Crystal & Functional & Newly formed Sc–I bond distance in product 1 [Å] & BO_Mayer(Sc–I) of the new bond in product 1 & Charge on Sc in the first product from Hirshfeld population analysis [e] & Interatomic distance R(Si-Br) of the newly created bond in the second product [Å] & Second-product Mayer bond order for the newly created Si–Br bond & Hirshfeld charge of the silicon atom in the second product [e] \\
\hline
the gas-phase ligand exchange ScBr3 + SiH2I2 → ScBr2I + SiH2BrI & ωB97X-D3(BJ) & 2.61 & 1.19 & 0.55 & 2.20 & 1.17 & 0.27 \\